{"formula": "m-HfO2", "case": "Mn_Hf center, charge -1, spin 2, about C1 symmetry, nucleus: Hf with 7 O at 2.04 to 2.25 Å, 3.1 Å from the atom with the most spin", "xc": "PBEsol on HSE06 geometries", "remark": "hardly checked against measurements for such a metal; the isotropic part lacks core polarization", "¹⁷⁷Hf isotropic hyperfine parameter a_iso [MHz]": 5.74, "dipolar ¹⁷⁷Hf hyperfine coupling constant T (A∥ = a_iso + 2T) [MHz]": 0.34}